First-principles data

| compound | system | functional | remark | result |
|---|---|---|---|---|
| Co(acac)3 adsorbed on Co/Si-terminated CoSi(100) precovered with 1.9 N(CH3)2 per nm² | 1.56 nm² cell, acac: acetylacetonate | r2SCAN+rVV10//rev-vdW-DF2 | the same calculation in rev-vdW-DF2 missed its lab check on clean surfaces; the slab's lower magnetic state isn't used | Ead (negative = bound) -1.56 eV; shift in adsorption energy vs. the clean surface (positive if weaker) 0.99 eV |
| SiH3CH3 adsorbed on Si-terminated PtSi(011) (axes b < a < c) precovered with 7.6 F per nm² | 1.58 nm² cell | optB88-vdW//rev-vdW-DF2 | the same calculation in rev-vdW-DF2 missed its lab check on clean surfaces; the surface itself rearranges; the layer rearranges into a lower form than its reference; it may split as it lands; the layer has a lower arrangement that the search missed; may include a further rebuilding of the surface | Ead (negative = bound) -0.56 eV |
| Al(CH3CH(CH2)CH3)3 adsorbed on Al/Sc-terminated Al3Sc(111) precovered with 6.9 Br per nm² | periodic surface cell of 2.03 square nanometres | rev-vdW-DF2 | this method missed its lab check on clean surfaces | Ead (negative = bound) -0.77 eV |
| MoO2F2 adsorbed on Mo(110) precovered with 10.7 NH per nm² | 1.12 nm² cell | r2SCAN+rVV10//rev-vdW-DF2 | the same calculation in rev-vdW-DF2 missed its lab check on clean surfaces; the layer rearranges into a higher form than its reference, and a lower one may exist | Ead (negative = bound) -3.17 eV |
| Si2H6_ad on the Si termination of tetragonal MoSi2(112) already bearing Br adatoms at an areal density of 6.5 nm⁻² | periodic surface cell of 1.24 square nanometres | r2SCAN+rVV10//rev-vdW-DF2 | the same calculation in rev-vdW-DF2 missed its lab check on clean surfaces; the surface itself rearranges; the layer has a lower arrangement that the search missed | Ead (negative = bound) -0.37 eV; shift in adsorption energy vs. the clean surface (positive if weaker) 0.01 eV |
| BCl3* on m-ZrO2(001) fluorinated with 7.5 bridging F per nm² | not dissociated, surface concentration 0.93E14 cm-2 | RPBE-D3//r2SCAN+rVV10 | not checked against measurements; partly dissociated, with a bond stretched by over 18% | energy of adsorption, negative when adsorption is favorable -0.82 eV |
| AlMe2(OiPr) adsorbed on GaN(0001), with OH on three in four of the top Ga atoms and H2O on the rest | coverage 0.95 per nm², intact | r2SCAN+rVV10 | not checked against measurements; the slab has an unscreened polarization field; counts from the monomer, though the vapour can be largely dimers; the surface is metastable, as it has a lower form; at best metastable, as a reacted form is lower in r2SCAN+rVV10 | energy of adsorption, negative when adsorption is favorable -2.18 eV |
| dicobalt hexacarbonyl tert-butylacetylene adsorbed on bare rutile SnO2(110) | not dissociated, surface concentration 0.78E14 cm-2 | HSE06-D3//r2SCAN+rVV10 | not checked against measurements; depends on the slab's thickness | energy of adsorption, negative when adsorption is favorable -1.56 eV |